Ge dangling bond with mixed back-bonding (two Si, one Ge) near SiO2-covered relaxed Si0.5Ge0.5(001), 0.9 Å into the Si0.5Ge0.5 from interface 1, total charge -1, reaction: Ge-H + H in a bond of the channel → bare Ge + H2
functional: hybrid DFT (HSE06)
remark: one path at one site in one model; the bonds that change differ from those named; this method missed its lab check
energy of the initial state relative to the neutral dangling bond alone, H2 in the gas and an electron at the conduction edge of Si0.5Ge0.5: -0.17 eV
energy of the transition state relative to the neutral dangling bond alone, H2 in the gas and an electron at the conduction edge of Si0.5Ge0.5: 0.28 eV
energy of the final state relative to the neutral dangling bond alone, H2 in the gas and an electron at the conduction edge of Si0.5Ge0.5: -0.04 eV